{"compound": "rhombohedral Ba2SrUO6 (barium strontium uranium oxide)", "space_group": "R-3", "method": "HSE06", "calculated band gap [eV]": 4.21}
{"compound": "trigonal Cs2In3Br9 (cesium indium bromide)", "space_group": "P-3m1", "method": "r²SCAN", "calculated direct band gap [eV]": 1.51}
{"compound": "rhombohedral NiZr(BO3)2", "space_group": "R-3", "method": "PBE", "maximum magnetic moment on an individual atom [μB]": 1.60, "Js [T]": 0.00, "energy advantage of parallel spin alignment over the best alternative arrangement [meV per magnetic atom]": -4}
{"compound": "monoclinic AgNiCl4 (silver nickel chloride)", "space_group": "P2/m", "method": "r2SCAN+U+rVV10", "V/N [Å^3/atom]": 21.6}
{"compound": "orthorhombic TmNiBeB (thulium nickel beryllium boride)", "space_group": "P212121", "method": "PBE", "formation energy [eV atom⁻¹]": -0.36}
{"compound": "tetragonal Au2SeO4", "space_group": "I41/a", "system": "nonmagnetic calculation", "method": "PBE", "formation energy [eV atom⁻¹]": -0.20}
{"compound": "orthorhombic CsLi2TaS4 (cesium lithium tantalum sulfide)", "space_group": "Ama2", "method": "PBE", "total magnetic moment per atom [Bohr magnetons per atom]": 0.00}
{"compound": "triclinic (C6H4O2)(Cl2)", "space_group": "P-1", "method": "r2SCAN+D4", "mass per unit volume [g/cm^3]": 1.54, "ΔE vs. competing phases [meV atom⁻¹]": 409}